crystal & case & theory & remark & net Rh GPC at 100 °C [atoms/nm²] & net Rh GPC at 200 °C [atoms/nm²] \\
\hline
thermal ALD of Rh on Rh(211) from [RhCl(PF3)2]2, then CH3OH & doses: 10 Pa for 2 s then 100 Pa for 10 s, with 5 s purges & a mean-field microkinetic model on optB88-vdW//rev-vdW-DF2 (worse than guessing on published processes) & this model missed its lab check; every site acts as a step edge in the model; no growth of Rh; that may be false, as this functional puts deposition too far uphill & 0.00 & 0.00 \\